MgTiRh (space group P4/nmm, No. 129); r²SCAN; states at the Fermi level per eV per atom of its element (Ti 3d) 0.90; states at the Fermi level per eV per atom of its element (Rh 4d) 0.22
MnN₂F₂ (space group C2/m, No. 12); r2SCAN+rVV10; energy of formation -1.70 eV per atom